Formula	Symmetry	Case	Theory	Remark	Result
orthorhombic MgO3Si	Pbcn	+1.2% isotropic strain within the (001) plane	PET-OMAD-S+D3(BJ) (machine-learned potential)	-	elastic strain energy 2.279 meV/atom; mean in-plane stress σ_∥ (positive = tensile) 2.808 GPa
Pb5S2Se2Te	R-3m	-	PET-OMat-S (machine-learned potential)	-	bulk modulus 46 GPa
orthorhombic Cd2Se4TeZn3	Imm2	+3% isotropic strain within the (001) plane	revPBE	-	hole effective mass (harmonic mean over directions) 0.201 m₀; elastic strain energy 7.675 meV/atom; mean in-plane stress σ_∥ (positive = tensile) 1.384 GPa
hexagonal O2Si	P6322	under an applied pressure of 2 GPa	PBEsol+D3(BJ)	-	softest optical mode frequency at q = 0 (negative if unstable) -81.85 cm-1
rhombohedral AlGaN4Sc2	R3m	under an applied pressure of 9 GPa	DFT-LDA	-	volume per atom 9.5 Å³/atom
Cd2AsCl	P3m1	+2.4% biaxial strain in the (0001) plane	GGA-PBE	without LO-TO splitting	highest phonon wavenumber at q = 0 (without LO–TO splitting) 191 cm-1
orthorhombic GeO6Si2	C222	under an applied pressure of 12 GPa	GW (G₀W₀@PBE)	-	calculated bandgap 7.91 eV
orthorhombic CdO4Se	Cmcm	+1.5% [100] uniaxial strain	GGA-PBE	-	volume per atom 15.2 Å³/atom